Calculated properties

When LaAg2F11 (Ibam) is calculated with DFT-r2SCAN, the electrons per atom (filled shells, F 2p) is 5.4 and the band centre from the valence band top (filled shells, F 2p) is -2.84 eV.
When OsSr₃LiO₆ (R3̄c) is calculated with DFT-r2SCAN, the electrons per atom (filled shells, Os 5d) is 5.3, the band centre from the valence band top (filled shells, Os 5d) is -4.25 eV, the electrons per atom (filled shells, O 2p) is 5.2 and the band centre from the valence band top (filled shells, O 2p) is -3.07 eV.
We ran DFT-r2SCAN on MgCu2Ga3 (Immm) and found that its electrons per atom (filled shells, Cu 3d) is 9.7, its band centre from the Fermi level (filled shells, Cu 3d) is -3.68 eV, its electrons per atom (filled shells, Ga 4s) is 1.2, its band centre from the Fermi level (filled shells, Ga 4s) is -6.44 eV, its electrons per atom (filled shells, Ga 4p) is 2.4 and its band centre from the Fermi level (filled shells, Ga 4p) is -3.75 eV.
We ran DFT-r2SCAN on Hf₂K₂O₅ (Pnna) and found that its electrons per atom (filled shells, K 3p) is 6.0, its band centre from the valence band top (filled shells, K 3p) is -11.95 eV, its electrons per atom (filled shells, Hf 5d) is 1.7, its band centre from the valence band top (filled shells, Hf 5d) is -2.61 eV, its electrons per atom (filled shells, O 2p) is 5.0 and its band centre from the valence band top (filled shells, O 2p) is -1.62 eV.
We ran DFT-r2SCAN on ScLaGe (P4/nmm) and found that its electrons per atom (filled shells, Ge 4s) is 1.4, its band centre from the Fermi level (filled shells, Ge 4s) is -8.42 eV, its electrons per atom (filled shells, Ge 4p) is 3.2 and its band centre from the Fermi level (filled shells, Ge 4p) is -2.22 eV.
We ran DFT-r2SCAN on Ni₇SbAs₂ (I4/mmm) and found that its electrons per atom (filled shells, As 4s) is 1.6, its band centre from the Fermi level (filled shells, As 4s) is -12.93 eV, its electrons per atom (filled shells, As 4p) is 3.9 and its band centre from the Fermi level (filled shells, As 4p) is -5.37 eV.
We ran r2SCAN+rVV10 on TlMgAsO4·6H2O (Pmn21) and found that its electrons per atom (filled shells, As 4s) is 0.5, its band centre from the valence band top (filled shells, As 4s) is -7.92 eV, its electrons per atom (filled shells, As 4p) is 1.2, its band centre from the valence band top (filled shells, As 4p) is -3.88 eV, its electrons per atom (filled shells, O 2p) is 5.0 and its band centre from the valence band top (filled shells, O 2p) is -2.88 eV.
When GaPtHf (P6̄2c) is calculated with DFT-r2SCAN, the electrons per atom (filled shells, Ga 4p) is 2.4 and the band centre from the Fermi level (filled shells, Ga 4p) is -3.46 eV.
We ran DFT-r2SCAN on AlGa₄RhY (P4/mmm) and found that its electrons per atom (filled shells, Ga 4p) is 2.0, its band centre from the Fermi level (filled shells, Ga 4p) is -3.62 eV, its electrons per atom (filled shells, Al 3p) is 2.0 and its band centre from the Fermi level (filled shells, Al 3p) is -3.38 eV.
When Ca3AgZn2 (P4/mmm) is calculated with DFT-r2SCAN, the electrons per atom (filled shells, Ag 4d) is 9.9, the band centre from the Fermi level (filled shells, Ag 4d) is -4.98 eV, the electrons per atom (filled shells, Zn 3d) is 10 and the band centre from the Fermi level (filled shells, Zn 3d) is -7.18 eV.
When C₂₂H₂₄N₂O₆S (P1) is calculated with r2SCAN+rVV10, the electrons per atom (filled shells, N 2p) is 2.7, the band centre from the valence band top (filled shells, N 2p) is -5.54 eV, the electrons per atom (filled shells, S 3p) is 1.5 and the band centre from the valence band top (filled shells, S 3p) is -6.95 eV.
When Mg₃Yb₄H₁₄ (P6̄2m) is calculated with DFT-r2SCAN, the electrons per atom (filled shells, Yb 5d) is 1.8, the band centre from the valence band top (filled shells, Yb 5d) is -4.95 eV, the electrons per atom (filled shells, Yb 4f) is 13.8, the band centre from the valence band top (filled shells, Yb 4f) is -0.13 eV, the electrons per atom (filled shells, H 1s) is 1.3 and the band centre from the valence band top (filled shells, H 1s) is -5.22 eV.
When AuAg₅Ca₆ (Cmmm) is calculated with DFT-r2SCAN, the electrons per atom (filled shells, Ag 4d) is 9.9, the band centre from the Fermi level (filled shells, Ag 4d) is -5.06 eV, the electrons per atom (filled shells, Au 5d) is 9.8 and the band centre from the Fermi level (filled shells, Au 5d) is -4.69 eV.
We ran r2SCAN+rVV10 on C₂₂H₃₄I₆N₂Pd₂ (P1̄) and found that its electrons per atom (filled shells, C 2p) is 2.8, its band centre from the valence band top (filled shells, C 2p) is -5.35 eV, its electrons per atom (filled shells, I 5p) is 5.3 and its band centre from the valence band top (filled shells, I 5p) is -1.61 eV.
We ran r2SCAN+U on NpPa₂O₆ (P3̄m1) and found that its electrons per atom (filled shells, Np 5f) is 4.2, its band centre from the Fermi level (filled shells, Np 5f) is -1.02 eV, its electrons per atom (filled shells, O 2p) is 4.6 and its band centre from the Fermi level (filled shells, O 2p) is -5.60 eV.
When C₁₂H₁₂HgI₂N₂ (P1̄) is calculated with r2SCAN+rVV10, the electrons per atom (filled shells, C 2p) is 2.7, the band centre from the valence band top (filled shells, C 2p) is -5.09 eV, the electrons per atom (filled shells, I 5p) is 5.5 and the band centre from the valence band top (filled shells, I 5p) is -0.91 eV.